When the (0001) face of hexagonal WRh3 in No. 194 (10.8 Å film) is calculated with r2SCAN (remark: doubtful: it includes the strain energy of another functional's geometry), the surface energy γ is 2.5 J m⁻².
When the Al_Si defect (site 2 of 2) in alpha-Si3N4 (1 in 12) is calculated with LDA (remark: doubtful: it includes the strain energy of another functional's geometry), the substitutional energy is 1.5 eV.
When trigonal InAl5P6 in No. 156 is calculated with r2SCAN, the a is 3.909 Å and the c-axis lattice parameter is 19.32 Å.
We ran PBE+D3(BJ) on a sheet of Ni2SeTe in R3m (3 layers) and found that its mean density of states in a window of roughly ±0.2 eV centred on E_F is 0.751 states/eV per atom.
We ran HSE06@PBE on orthorhombic Sn4Ge2HfSiO16 in No. 69 and found that its calculated largest gap near E_F is 2.813 eV and its calculated energy gap between occupied and unoccupied states is 2.813 eV.
We ran r2SCAN+D3(BJ) on a sheet of Si6As5P (remark: doubtful: it includes the strain energy of another functional's geometry) and found that its alloy formation energy referenced to the corresponding SiP and SiAs sheets is 3.459 meV/atom.
We ran MACE-MPA-0 (machine-learned potential) on the (001) face of bct In (8.6 Å film) (remark: doubtful) and found that its surface energy γ is 0.4 J m⁻². Experiment gives In (I4/mmm) a mean surface energy of 0.63 J/m² (generally measured just below the melting point).
We ran LDA on Cr substituting for Re in Re2B in I4/mcm (1 in 16) and found that its substitutional energy is -0.7 eV.
We ran PBE on the Vac_F⁰ defect (7-fold site) in rhombohedral CaHfO2F2 in No. 160 (24-atom cell) and found that its calculated largest gap near E_F is 4.087 eV.
When the Bi_Se defect (site 3 of 5) in a sheet of Sn3SSe5 (1 in 15) is calculated with WC (remark: doubtful), the total magnetic moment per cell is 0.911 μ_B.
We ran PBE on the (110) face of monoclinic HfTa2Mo2C5 in No. 12 (11.9 Å film) and found that its work function is 4.0 eV.
We ran PBE0@PBE on rhombohedral ordered Mg0.5Zn0.5O in No. 166 and found that its calculated E_g is 5.2 eV. In the lab, Mg0.5Zn0.5O (alloy) shows a band gap of 4.5 eV (film).
When the (010) face of orthorhombic BaPd2SbBi in No. 25 (17.1 Å film) is calculated with PBE, the surface energy γ is 0.6 J m⁻².
We ran PBEsol on orthorhombic TiTaGe2 in No. 38 and found that its lowest q = 0 optical phonon frequency ν_opt (minus sign if imaginary) is 94.45 cm^-1.
We ran PBEsol on monoclinic C2Si3 in No. 8 and found that its mean interatomic distance between carbon and its 4 nearest neighbouring atoms is 1.745 Å.
When the (010) surface of Ge2STe in Cm (10.0 Å film) is calculated with HSE06, the E_vac − E_VBM is 4.9 eV.